Computed values

Compound	Symmetry	System	Theory	Remark	Surface energy [J/m²]
TiWCu	P4/nmm	(100) facet, 6.3 Å thin film	r2SCAN+D3(BJ)	-	3.48
Cs₂NbBr₂I₄	C2/m	(110) facet, 20.4 Å thin film	r²SCAN	-	0.10
L21 YPd₂Sn	-	(110) facet, 9.5 Å thin film	r²SCAN	-	1.06
InGa₂AlO₆	C2/c	(001) facet, 5.2 Å thin film	HSE06	-	1.13
SrRhBi	P2₁/m	(010) facet, 9.0 Å thin film	r²SCAN	-	0.90
GdSeO₃Cl	Pnma	(010) facet, 3.5 Å thin film	HISS	doubtful: it includes the strain energy of another functional's geometry	0.47
SrPd₂Ga	P6₃/mmc	(10-10) facet, 7.5 Å thin film	HSE06	doubtful: it includes the strain energy of another functional's geometry	1.05
Mn₂Au₃Al	P4mm	(110) facet, 4.8 Å thin film	PBEsol	-	1.04
PdFeOTe	P4/nmm	(101) surface, 7.0 Å film	HSE06	doubtful: it includes the strain energy of another functional's geometry	0.55
Zr2ZnAl	I4/mmm	(100) surface, 10.7 Å film	PBEsol	-	1.74
full-Heusler HfNi2Sn	Fm-3m	(110) surface, 4.4 Å film	r2SCAN+rVV10	-	1.84
AuCu₅	Cmmm	(100) facet, 9.2 Å thin film	PET-OMat-S (machine-learned potential)	-	1.44
NaLi₂LaP₂	P-3m1	(10-10) facet, 11.1 Å thin film	PET-MAD-S 1.6+D3(BJ) (machine-learned potential)	-	1.46
FeP4	C2221	(001) surface, 10.9 Å film	PET-OMat-S (machine-learned potential)	-	1.06
TiIrPdCu	F-43m	(110) facet, 10.7 Å thin film	r2SCAN+SOC	doubtful: it includes the strain energy of another functional's geometry	2.07
Co₄Ni₃	Immm	(110) facet, 6.0 Å thin film	r²SCAN	-	2.24
Ga₄AlN₃P₂	C2	(100) facet, 11.5 Å thin film	PBEsol	-	2.00
BaNi₂Ge	P6₃/mmc	(10-10) facet, 10.7 Å thin film	LDA	doubtful: it includes the strain energy of another functional's geometry	1.69
NbRh₃	Pm-3m	(111) facet, 4.4 Å thin film	r²SCAN	-	2.39
Hg₂ZnTe₃	Cc	(010) facet, 13.5 Å thin film	r2SCAN+SOC	doubtful: it includes the strain energy of another functional's geometry	0.22
CoSb2O6	P-31m	(11-20) surface, 10.4 Å film	PBEsol	not the ground state	1.23
Y₂IrGe	P2₁/m	(100) facet, 10.7 Å thin film	r²SCAN	-	1.19
KYTe₂	R-3m	(10-10) facet, 7.7 Å thin film	LDA	doubtful: it includes the strain energy of another functional's geometry	0.70
Ag₂HgGeSe₂Te₂	Fmm2	(110) facet, 6.1 Å thin film	GAM	doubtful: it includes the strain energy of another functional's geometry	0.27